Computed values

4H-carborundum (P63mc), C-site In, 4H host, defect with net charge -1 on the hexagonal carbon lattice site by PBEsol (remark: from a small supercell, whose images affect the defect strongly) → radial distance R of the 3 nearest Si atoms from In 2.26 Å, harmonic indium–silicon stretch constant for the 3 closest silicon atoms 15.9 eV/Å², 4th shortest In–Si interatomic distance 2.28 Å, k_stretch(In–Si) for the 4th nearest Si 14.6 eV/Å²